Hf3ZrN2 [C2/m], O substituting for N (next to 4 Hf and 2 Zr), 1 in 12 / HSE06 hybrid DFT / substitution energy -1.49 eV
rhombohedral Ca-Zn-Sn compound Ca4Zn3Sn [R-3m, no. 166], In substituting for Zn (8-fold site), 1/12 substitution / MACE-MPA-0 (machine-learned potential) / substitution energy -0.53 eV